Simulation summary

elpasolite caesium silver bismuth bromide, -2.4% biaxial strain in the (001) plane by DFT (PBE) -> mean atomic volume 36.8 A^3/atom